Calculated properties

Crystal & Symmetry & Method & Average discharge voltage to a 0.05 V cutoff vs. Li metal [V] & Gravimetric Li capacity (0.05 V lower cut-off) [mAh/g] & Volume expansion on discharge to 0.05 V vs. Li metal [%] \\
\hline
La2CuTiO6 & P2_1/c, no. 14 & DFT-r2SCAN & 0.93 & 331 & 48 \\
ScZr3S6 & C2/m, no. 12 & DFT-r2SCAN & 0.65 & 629 & 78 \\